DD-RSH-CAM gives interstitial Ag in Ge4Se3S (space group P-1) (an ordered alloy) a distance from the Ag atom to its nearest neighbour, Ge (charge +1) of 2.49 Å and a distance from the Ag atom to its nearest neighbour, S (charge -1) of 2.50 Å.